We ran LDA on r2SCAN+rVV10 geometries on a free-standing (001) slab of polar orthorhombic (Pca21) Hf0.5Zr0.5O2 with 4 cation layers (spontaneous polarization along c, Hf/Zr/Hf/Zr plane sequence, top and bottom surfaces each with 2 H2O added per 26 Å²) (remark: not checked against measurements; includes the effect of the field from its faces' net charge; it may have no barrier to the lower form; only metastable) and found that its excess energy per surface area (mean of both faces, relative to the crystal and free H2O at 0 K) is -0.367 J/m² and its energy relative to the bulk monoclinic (P21/c) phase and free H2O at 0 K is -107.4 meV per cation.

When a free-standing (111) film of 5 cation layers cut from polar orthorhombic (Pca21) HfO2 (polar axis c, with 3 HCl taken up on each face per 45 Å² cell) is calculated with r2SCAN+rVV10 (remark: not checked against measurements; includes the effect of the field from its faces' net charge), the excess energy per surface area (mean of both faces, relative to the crystal and free HCl at 0 K) is 0.119 J/m².

When a free-standing (100) film of 6 cation layers cut from cubic (Fm-3m) ZrO2 (with 2 H2O taken up on each face per 26 Å² cell) is calculated with LDA on r2SCAN+rVV10 geometries (remark: not checked against measurements; the film left that phase as it relaxed, and what it became depends on the search), the excess energy per surface area (mean of both faces, relative to the crystal and free H2O at 0 K) is -0.848 J/m² and the energy relative to the bulk monoclinic (P21/c) phase and free H2O at 0 K is -132.6 meV per cation.